Simulation summary

Q: What does r2SCAN give for heavily Nb-doped ZnO (P6₃mc) at a doping level of 5.9×10²⁰ cm⁻³ (1.39% of Zn replaced) (periodic charge-neutral dopants, lattice of the undoped crystal from r2SCAN, site point group m, no spin-orbit coupling) (remark: not checked against measurements; another form is close in energy, and other methods may prefer it)?
A: The mean energy of the second-lowest majority-spin Nb d level in the conduction band (above the valence band edge) is 2.74 eV, the bottom of the second-lowest majority-spin Nb d level in the conduction band (above the valence band edge) is 2.69 eV, the top of the second-lowest majority-spin Nb d level in the conduction band (above the valence band edge) is 2.76 eV, the filling of the second-lowest majority-spin Nb d level in the conduction band is 0.0 % and the share on Nb of the second-lowest majority-spin Nb d level in the conduction band is 70 %.

Task: estimate the TASK on r2SCAN geometries result for rhombohedral (R3m) InGaZnO₄ in which 6.25% of the In is replaced by Nb ([Nb] = 7.7×10²⁰ cm⁻³) (layered host with Ga and Zn in separate planes, neutral periodic dopants, undoped r2SCAN lattice kept, Wyckoff site symmetry 3m, no SOC) (remark: not checked against measurements; another form is close in energy, and other methods may prefer it; dopant states pin the Fermi level, so the carrier count is an estimate).
Answer: mean energy of the second-lowest majority-spin Nb d level in the conduction band (above the valence band edge) 3.57 eV, bottom of the second-lowest majority-spin Nb d level in the conduction band (above the valence band edge) 3.56 eV, top of the second-lowest majority-spin Nb d level in the conduction band (above the valence band edge) 3.57 eV, filling of the second-lowest majority-spin Nb d level in the conduction band 0.0 % and share on Nb of the second-lowest majority-spin Nb d level in the conduction band 78 %